Calculated properties

compound	system	method	remark	reverse barrier (from the adsorbed products) [eV]
amorphous SiO2 with 1.4 free OH per nm²	etch step (*O)SiF3 + HF(g) + NH3(g) → *OH + NH3(g) + SiF4(g) (HF breaking the last Si-O back bond, with NH3 as the proton's relay; once the site has reacted with 2 HF), at the Si that starts bonded to F at 1.56, F at 1.57, F at 1.58 and O at 1.59 Å, whose 1.59 Å bond breaks, 1.45 nm² cell	RPBE//r2SCAN+rVV10	r2SCAN+rVV10 missed its lab check on barriers; a barrierless path may exist; a higher saddle may lie on the way; one patch of a glass that a learned potential made; one site of one small amorphous model; the product is barely a minimum; the saddle covers only a later part of the step; the saddle covers only part of the step; the surface is metastable, as it has a lower form	0.05